Calculated properties

Crystal & Space group & Method & Result \\
\hline
Gd3BiO7 & Cmcm & DFT-r2SCAN & magnetization M 0.00 μ_B/atom \\
Sc8Ge3Te4S & R-3m & DFT-r2SCAN & color coordinate L* 68; redness (a*) 5; colour coordinate b* 1; CIELAB chroma C* 5 \\
Y3Mg3AuAl2 & P-62m & DFT-r2SCAN & width of the hyperbolic frequency range 0.00 eV; mean imaginary dielectric constant ε₂ due to interband transitions at wavelengths of 800 to 2500 nm 39 \\
ZrHfSbAs & P-3m1 & DFT-r2SCAN & electron occupation of the 5p subshell per antimony atom 3.7; band center ε_5p − E_F of occupied Sb states -3.18 eV; electron occupation of the 4s subshell per arsenic atom 1.5; band center ε_4s − E_F of occupied As states -12.18 eV; electron occupation of the 4p subshell per arsenic atom 3.7; band center ε_4p − E_F of occupied As states -4.26 eV \\
AlMg & I41/a & DFT-r2SCAN & Al 3p contribution to N(E_F) in states per eV per Al atom 0.47 \\
Na3As & Fm-3m & DFT-r2SCAN & K/G 1.77; longitudinal wave speed c_L 4.22 km/s; transverse sound velocity 2.40 km/s; mean sound speed 2.66 km/s; Debye temperature T_D 283 K; minimum phonon thermal conductivity 0.64 W m-1 K-1 \\
La2Cu3Ge & Fmmm & DFT-r2SCAN & mean atoms-in-molecules (AIM) basin volume for La 22.8 Å³; mean atoms-in-molecules (AIM) basin volume for Cu 19.4 Å³; mean atoms-in-molecules (AIM) basin volume for Ge 25.3 Å³ \\
NiSe3O9 & Cc & r²SCAN+U & ΔH_f -0.77 eV atom⁻¹ \\